According to PBEsol, interstitial Sn in wurtzite AlN (space group P63mc) (in the lowest form on its migration path) (remark: depends on the cell's size; a rival form or path lies close; not checked against measurements) has a lowest principal value of the elastic dipole (positive if it expands the crystal) (charge 0) of 29.3 eV, a middle principal value of the elastic dipole (positive if it expands the crystal) (charge 0) of 34.6 eV and a highest principal value of the elastic dipole (positive if it expands the crystal) (charge 0) of 38.8 eV.
According to r²SCAN, an O atom (bonded to 2 Ga and 1 Zn; 3.70 Å from the defect) at interstitial H (charge +1; as a hydroxyl; nearest metals Zn at 2.3 Å, Ga at 2.4 Å, Zn at 2.6 Å, Zn at 2.8 Å and Ga at 3.1 Å) in non-crystalline Ga-Zn oxide of metal composition Ga:Zn = 2:1 (remark: not checked against measurements; a learned potential made the glass; without the cell's charged background, about 0.2 eV higher per unit of positive charge; with the core hole its sign may differ) has an initial-state O 1s binding-energy shift (relative to its element's mean in the defect-free film) of 0.33 eV and an initial-state O 1s binding-energy shift (relative to the same atom without the defect) of 0.13 eV.
According to r²SCAN + defect scattering theory, substitutional Ta on the Al site (Ta_Al) in ruthenium aluminide (space group Pm-3m) (remark: not checked against measurements) has a residual resistivity in the dilute limit of 3.86 μΩ cm per at.%.
According to r²SCAN+rVV10, an inhibitor layer of (dimethylamino)trimethylsilane (bound by SiMe3(NMe2) + H* → SiC3H9* + C2H7N) on amorphous Ta2O5 with 4.7 OH per nm² (1.27 nm² cell) (remark: this method missed its lab check on layers' densities and losses; one patch of a glass that a learned potential made; the slab has a lower form) has a reaction energy per added molecule (from 0 to 0.8 per nm²) of -1.20 eV, a reaction energy per added molecule (from 0.8 to 1.6 per nm²) of -1.13 eV, a reaction energy per added molecule (from 1.6 to 2.4 per nm²) of -1.11 eV, a reaction energy per added molecule (from 2.4 to 3.1 per nm²) of -1.12 eV, a reaction energy per added molecule (from 3.1 to 3.9 per nm²) of -0.59 eV and a reaction energy per added molecule (from 3.9 to 4.7 per nm²) of 1.77 eV.
At the harmonic transition-state theory on RPBE//rev-vdW-DF2 level, SiH3OH* → SiH3* + OH* on Si-terminated tetragonal WSi2(112) shows a log10 of the forward rate constant in s⁻¹ (200 °C) of 7.0, a log10 of the forward rate constant in s⁻¹ (300 °C) of 7.8, a log10 of the forward rate constant in s⁻¹ (400 °C) of 8.3, a log10 of the backward rate constant in s⁻¹ (300 °C, per site at unit coverages) of -3.3 and a log10 of the reaction probability per collision from the gas (300 °C) of -9.1.
According to LAK on r²SCAN geometries, a Zn atom (bonded to 4 O at 1.94 to 2.06 Å) (the higher in coupling of 2 such) in non-crystalline In-Zn oxide of metal composition In:Zn = 1:5 (undefected host, quenched structure no. 2) (remark: such values missed their lab check; a learned potential made the glass) has a quadrupole coupling C_Q of ⁶⁷Zn of 19.8 MHz.
According to r²SCAN on r²SCAN+rVV10 geometries, a C atom (bonded to 3 H and C) of intact adsorbed EtOH on am-InGaZnO4 with a surface OH concentration of 6.9 per nm² (coverage = 0.86/nm2) (remark: one small patch, and a learned potential made the glass; the surface is metastable, as it has a lower form) has a Bader charge of C (ground state) of 0.01 e, a Bader charge of C (with the core hole, counting its charge) of -1.11 e and an adsorbate's gain of Bader electrons with the core hole (which overstates the charge transfer) of 0.11.
At the LAK on r²SCAN geometries level, Hf-doped β-Ga2O3 (C2/m, 2.5% of Ga sites substituted, 9.5×10²⁰ cm⁻³) (uncharged dopants in a regular array, each next to 6 oxygen atoms, r2SCAN lattice as before doping, SOC ignored) (remark: the same calculation in HSE06 missed its lab check) shows a Fermi level above the valence band edge of 4.319 eV, a rise of the absorption edge of 1.077 eV, an optical effective mass of the electrons of 0.434 m_e and a unscreened plasma energy of 1.74 eV.
According to PBE0-D3(BJ)//ωB97X-D3(BJ), ion-pair production in the gas phase (e + FeI2 → FeI⁺ + I⁻ + e) (remark: not checked against measurements) has a thermochemical threshold energy at 0 K of 8.03 eV.
At the a collision-limit estimate on ωB97M-V//PBE0-D3(BJ) level, the gas-phase reaction Ru(acac)2(cod) → Ru(acac)(cod) + acac (acac: acetylacetonato, cod: 1,5-cyclooctadiene) (remark: not checked against measurements) shows a log10 of an upper bound on the high-pressure rate constant in s⁻¹ (200 °C) of -9.9, a log10 of an upper bound on the high-pressure rate constant in s⁻¹ (300 °C) of -4.2 and a log10 of an upper bound on the high-pressure rate constant in s⁻¹ (400 °C) of -0.3.
According to HSE06, O_i defect in amorphous In-Ga-Zn oxide, cation ratio In:Ga:Zn = 1:4:1 (at a site where it rests at charge 0 as a peroxide ion, with O bonded to Ga at 1.92 Å, Ga at 1.95 Å, and O bonded to Ga at 2.03 Å, Zn at 2.06 Å, Fermi level at the conduction band minimum, against ½O2) (remark: a learned potential made the glass; not checked against measurements, and a related check on crystals missed; a single hole may be bound too weakly; one site in one model) has a formation energy (charge -1) of 0.10 eV.
According to PBEsol ΔSCF on r²SCAN+rVV10 geometries, a surface O atom (bonded to Hf, and to Hf of the adsorbate; accepting an H bond from O; level with the adsorbate-free surface's top heavy atom) beside the adsorbed product of the step O-H* + Hf(MeCp)2Me(OMe) → O-Hf(MeCp)Me(OMe)* + MeCpH on hydroxylated (-111) face of monoclinic-phase HfO2 bearing 2.3 terminal and 2.3 bridging OH groups per square nanometer (coverage = 0.76/nm2) (remark: its lab check passed, but had no case like this; the product may have lower forms) has a core-level O 1s binding energy (from the vacuum level of the adsorbate-free surface, calibrated to one measured line) of 534.92 eV and a core-level O 1s binding-energy shift (relative to the substrate's own line) of -0.43 eV.
At the ωB97M-V without VV10//ωB97X-D3(BJ) level, gaseous SF4Cl (name: chlorotetrafluorosulfur) (remark: not checked against measurements) shows a mean static electronic polarizability of 7.11 Å³.
At the HSE06 ΔSCF on r²SCAN geometries level, C on N's site next to a vacancy of N in BN (space group F-43m) (charge 0, atom: C with 4 B at 1.51 to 1.58 Å, part of the defect) (remark: such values missed their lab check) shows a core-level C 1s binding-energy shift (relative to C on N's site at charge -1) of 0.97 eV.
According to PBEsol, an isolated Ru adatom at the A step of stepped Ru(0001), the step having a square microfacet and Sb in every third edge site (remark: the adatom is metastable, as it's lower once it enters or rearranges the surface; functionals disagree on its spin; the added element's arrangement is assumed) has an energy at the step's foot relative to the terrace of -1.301 eV.
According to r²SCAN, an O atom (bonded to 1 In, 1 Ga and 2 Zn; to 1 In, 1 Ga and 1 Zn without the defect; 2.86 Å from the defect) at interstitial H (charge -1; as a hydroxyl; nearest metals Zn at 2.4 Å, In at 2.5 Å, In at 2.5 Å, In at 2.6 Å and In at 2.9 Å) in amorphous oxide with a metal composition of In:Ga:Zn = 2:3:1 (remark: not checked against measurements; a learned potential made the glass; metals trap two of the electrons, and in HSE06 such forms are almost never as stable as charge +1; includes a lasting rearrangement of the glass; without the cell's charged background, about 0.2 eV higher per unit of positive charge; with the core hole its sign may differ) has an initial-state O 1s binding-energy shift (relative to its element's mean in the defect-free film) of -0.09 eV and an initial-state O 1s binding-energy shift (relative to the same atom without the defect) of -0.26 eV.